DFT results

A neutral osmium monovacancy in HfOsP (P31m, no. 157) (supercell of 27 atoms) was studied in DFT-PBEsol, where its electronic density of states near the Fermi level (within about 0.4 eV) equals 0.424 states/eV per atom.